Computed values

Q: What does DFT (r2SCAN) give for one impact of a neutral 15 eV Ar atom on Si(100)-(2×1) with F-saturated dimers (1 F on each dimer Si) (normal incidence, aimed at a point 0.1 Å from the middle of the widest gap between the top atoms, trajectory passing 1.89 Å from a Si atom 1.2 Å below the top and 0.15 Å from a Si atom 2.5 Å below the top, slab at 0 K, at peak force on the projectile) (remark: not checked against measurements; one trajectory, not a mean)?
A: The E_pot relative to the resting slab plus the isolated projectile is 9.02 eV.

Task: estimate the DFT (r2SCAN) result for one impact of a neutral 50 eV Ar atom on adsorbate-free monoclinic HfO2(-111) (incident at 75° from the normal, on a line that passes 0.52 Å from O at the top and 1.84 Å from Hf 0.9 Å below the top, slab at 0 K, at the moment of the greatest force on the projectile) (remark: not checked against measurements; one trajectory, not a mean).
Answer: E_pot relative to the resting slab plus the isolated projectile 14.16 eV

Q: What does r2SCAN+rVV10 on r2SCAN geometries give for one impact of a neutral 25 eV Ne atom on non-crystalline SiO2 having 1.4 free OH groups per nm² of surface (impacting along the normal, in-plane distances 0.34 Å from O (0.6 Å below the top) and 1.46 Å from Si (1.2 Å below the top), at 0 K, when the force on the projectile peaks) (remark: not checked against measurements; one trajectory, not a mean; a learned potential made the glass)?
A: The E_pot relative to the resting slab plus the isolated projectile is 11.49 eV.

Q: What does DFT (r2SCAN) give for one impact of a neutral 75 eV Ar atom on β-Si3N4(0001), bare and reconstructed (incident along the normal, aimed at a point 0.1 Å from the highest Si atom, on a line that passes 0.10 Å from Si 0.6 Å below the top and 1.66 Å from N at the top, slab at 0 K, at the moment of the greatest force on the projectile) (remark: not checked against measurements; one trajectory, not a mean)?
A: The E_pot relative to the resting slab plus the isolated projectile is 37.43 eV.

Task: estimate the r2SCAN+rVV10 on r2SCAN geometries result for one impact of a neutral 25 eV Ar atom on single-layer WSe2 nanosheet (incident along the normal, aimed at a point 0.1 Å from the highest W atom, on a line that passes 1.84 Å from Se at the top and 1.87 Å from Se at the top, slab at 0 K, at the moment of the greatest force on the projectile) (remark: not checked against measurements; one trajectory, not a mean).
Answer: E_pot relative to the resting slab plus the isolated projectile 17.00 eV

Q: What does RPBE on r2SCAN geometries give for one impact of a neutral 25 eV Xe atom on clean W(110) surface (0° off normal, aimed 0.1 Å from the uppermost W, initial line of flight 0.10 Å from top W and 1.48 Å from W at depth 2.1 Å, T_sub = 0 K, at the time step with the largest force on the projectile) (remark: not checked against measurements; one trajectory, not a mean)?
A: The E_pot relative to the resting slab plus the isolated projectile is 16.80 eV.